Calculated properties

When zinc substituting for calcium in brownmillerite-type dicalcium aluminate (1 in 8) is calculated with GW (G₀W₀@HSE06), the theoretical largest E_g near the Fermi energy is 5.869 eV and the theoretical energy of the lowest unoccupied state relative to the highest occupied state is 5.869 eV.
When antimony substituting for phosphorus in cadmium silicon phosphide chalcopyrite (1 in 16) is calculated with DD-RSH-CAM, the theoretical largest E_g near the Fermi energy is 1.882 eV and the theoretical energy of the lowest unoccupied state relative to the highest occupied state is 1.882 eV. As measured, undoped CdSiP2 (chalcopyrite, I-42d) has a band gap of 2.2 eV (298 K).